DFT results

hybrid DFT (HSE06) predicts that scandium at the gallium position paired with lithium at the gallium position in α-GaN (net magnetization 3 μB (q = +1), 2 μB (q = 0)) (remark: the same atoms are lower as another defect; the spin is unsure; such values missed their lab check) has an effective phonon energy (charge +1, along the +1/0 configuration coordinate) of 32 meV, a relaxation energy (charge 0, from the geometry of charge +1) of 0.61 eV, a Huang Rhys factor (charge 0, from the geometry of charge +1) of 14 and an effective phonon energy (charge 0, along the +1/0 configuration coordinate) of 39 meV. DFT (r2SCAN) predicts that Hf on Ga's site next to a vacancy of O in beta-Ga2O3 (C2/m) (on the Ga site with 6 O neighbours at a mean 2.00 Å and the O site with 3 Ga neighbours at a mean 1.87 Å, net spin 1 μB at charge +2 and 0 μB at charge +1, in a metastable form at charge +2) (remark: one charge is never the lowest (negative U); the pair isn't bound at some charges; such values missed their lab check) has an effective phonon energy (charge +2, along the +2/+1 configuration coordinate) of 22 meV, a relaxation energy (charge +1, from the geometry of charge +2) of 1.35 eV, a Huang Rhys factor (charge +1, from the geometry of charge +2) of 41, an effective phonon energy (charge +1, along the +2/+1 configuration coordinate) of 28 meV and an emission width at 0 K (electron capture at charge +2) of 0.51 eV. DFT (r2SCAN) gives C on Si's site next to interstitial F in α-quartz SiO2 (P3221) (net spin 0 μB at charge +1 and 1 μB at charge 0) (remark: the same atoms are lower as another defect; it has rearranged away from the named sites; one vibration describes it poorly; such values missed their lab check) an effective phonon energy (charge +1, along the +1/0 configuration coordinate) of 40 meV and an effective phonon energy (charge 0, along the +1/0 configuration coordinate) of 45 meV. DFT (r2SCAN) predicts that silicon at the hafnium position in HfZrO4 (#7) (net magnetization 1 μB (q = +1), 0 μB (q = 0)) (remark: it has rearranged away from the named sites; such values missed their lab check) has an effective phonon energy (charge +1, along the +1/0 configuration coordinate) of 27 meV, a relaxation energy (charge 0, from the geometry of charge +1) of 1.40 eV, a Huang Rhys factor (charge 0, from the geometry of charge +1) of 43, an effective phonon energy (charge 0, along the +1/0 configuration coordinate) of 28 meV and an emission width at 0 K (electron capture at charge +1) of 0.59 eV.